DFT results

Al$_2$NiMn(110) in P4/mmm, 7.9 Å film by PBEsol (remark: doubtful: it includes the strain energy of another functional's geometry) -> surface energy γ 2.02 J/m^2
zinc-blende hafnium(IV) carbide(110), 7.1 Å film by PBE (remark: doubtful: it includes the strain energy of another functional's geometry) -> surface energy γ 1.99 J/m^2; vs lab value: HfC (phase not stated): mean surface energy 1.825 J/m² (1773 K, multiphase equilibrium)
silver subfluoride (Ag2F) in P-3m1, (11-20) surface, 7.6 Å film by r2SCAN+SOC (remark: doubtful: it includes the strain energy of another functional's geometry) -> surface energy γ 0.78 J/m^2
yttrium orthoscandate(010) in P2$_1$/m, 5.6 Å film by r2SCAN -> surface energy γ 1.41 J/m^2